Simulation summary

At the DFT-r2SCAN level, Br substituting for Te in La2BiTe in R-3m (1 in 7) shows an energy of substitution of 0.53 eV.
According to MS2, a (100)-oriented surface of tetragonal CsBr2 in I4/mmm (12.2 Å thick) has a VBM depth below vacuum of 5.32 eV.
At the DFT-r2SCAN level, tetragonal YAgTe2 in P-42_1m shows a ΔEf of -1.11 eV/atom.
According to DFT-PBEsol, a freestanding sheet of nickel diselenide (NiSe2) has a unit cell dimension a of 3.486 Å and an out-of-plane distance between the outermost atoms of 2.447 Å.
At the DFT-HSE06 level, a thin (010)-oriented layer of Ti2Nb2In (~11 Å thick, indexed on the ordered crystal's axes, outermost In replaced by Ga) shows a total magnetic moment per atom of 0.29 μ_B/atom.
According to DFT-PBEsol, rhombohedral HfTi3CrC5 in R3m has a N(E) within ~0.4 eV of EF of 0.384 states/eV per atom.
At the HLE17 level, a (001)-oriented surface of tetragonal iron trialuminide (FeAl3) in P4_2/mnm (15.7 Å thick) shows a CBM depth below vacuum of 4.48 eV.
At the DFT-PBEsol level, the (10-10) surface of Sc3Pt4In in R-3m (6.6 Å film) shows a vacuum work function of 3.71 eV.
At the DFT-PBEsol level, a (100)-oriented surface of orthorhombic LaAgZn2 in Pnma (10.5 Å thick) shows a N(E) within ~0.2 eV of EF of 0.721 states/eV per atom.
At the DFT-r2SCAN level, tetragonal AgBiF4 in P4/mmm shows a ΔEf of -2.13 eV/atom.
According to EV93, a (010)-oriented surface of orthorhombic Rh2CoCu2Al5 in Amm2 (8.3 Å thick) has a total magnetic moment per atom of 0.02 μ_B/atom.
According to DFT-HSE06, the neutral N interstitial in rhombohedral Hf6NbC7 in R-3m (42-atom host supercell, chemical potentials taken from the elemental phases) (remark: doubtful: it includes the strain energy of another functional's geometry) has a formation energy E_f of 3.33 eV.